DFT results

We ran r2SCAN+rVV10 on Be2CdSe3 [No. 43] and found that its average volume per atom is 20.3 Å³/atom.
When BeNi4Co [No. 123] is calculated with r2SCAN, the average volume per atom is 9.9 Å³/atom.